Q: What does DFT (PBE) give for hexagonal CsMgCl3 (+1.5% uniaxial strain along [0001])?
A: The effective mass of electrons is 0.39 m_0.

Task: estimate the DFT (r2SCAN) result for W2Mo3 (C2/m, No. 12) (-1% uniaxial strain along [001]).
Answer: maximum distance from Mo to its first-shell neighbors 2.744 angstrom and average transverse strain 0.315 %

Q: What does r²SCAN+rVV10 give for WVS2Se2 (P3m1, No. 156) (at 1.5 GPa)?
A: The net spin moment is 0.15 μ_B/atom.

Q: What does PET-OMat-S (machine-learned potential) give for fluorite-type AuAl2 (+0.75% uniaxial strain along [001])?
A: The ΔE vs. the undeformed cell is -0.036 meV per atom and the applied uniaxial stress (σ > 0 for tension) is -0.106 GPa.

Task: estimate the HSE06@PBE result for GaAlAsSb (R3m) (+3% biaxial strain in the (0001) plane, other dimensions held).
Answer: calculated direct gap E_g,dir 0.718 eV

Q: What does vdW-DF-cx+U give for La2MnSnO6 (C2/m, No. 12) (+2% uniaxial strain along [100])?
A: The largest on-site spin moment is 4.557 Bohr magnetons.

Q: What does HSEsol give for In2PAs (P3m1, No. 156) (+3% biaxial strain in the (0001) plane, other dimensions held)?
A: The calculated direct gap E_g,dir is 0.310 eV.

Q: What does DFT (PBEsol) give for an atomically thin sheet of InAlO3?
A: The calculated direct gap E_g,dir is 1.605 eV.

Task: estimate the DFT (PBEsol) result for MgZn5S6 (R3, No. 146).
Answer: orientationally averaged effective hole mass (harmonic average) 0.470 m_0

Q: What does DFT (PBEsol) give for C5Ge2Si5 (Pmm2, No. 25)?
A: The volumetric mass density is 3.929 g/cm³, the mean nearest-neighbour (NN) spacing is 1.905 angstrom, the lattice parameter a is 3.016 angstrom, the length of lattice vector b is 3.248 angstrom, the c lattice constant is 14.91 angstrom and the mean C-site bond distance (CN = 4) is 1.887 angstrom.

Q: What does DFT (PBE) give for a sheet of CdO (remark: doubtful)?
A: The z_max − z_min of the atomic positions is 0.315 angstrom.

Q: What does PET-OMat-S (machine-learned potential) give for Co2PtNi2 (R3m, No. 160) (+2.4% biaxial strain in the (0001) plane)?
A: The ΔE vs. the undeformed cell is 17.85 meV per atom and the avg. in-plane stress (+ = tension) is 9.309 GPa.

Q: What does DFT (LDA) give for B2 CoAl (Pm-3m, No. 221) (at 5 GPa)?
A: The V/N is 10.7 Å^3/atom.

Task: estimate the GFN1-xTB (tight binding) result for SnSi4C5 (R3m, No. 160) (+4.5% biaxial strain in the (0001) plane, other dimensions held).
Answer: calculated E_gap 2.21 eV

Q: What does DFT (PBE) give for Ga2Al2PN3 (Amm2, No. 38) (Amm2 order)?
A: The heat of formation is -0.59 eV/atom.

Q: What does DFT (PBEsol) give for Ga3AlAs4 (Amm2, No. 38) (+2.25% shear strain between [100] and [010])?
A: The ΔE vs. the undeformed cell is 1.012 meV per atom and the σ_shear is 0.644 GPa.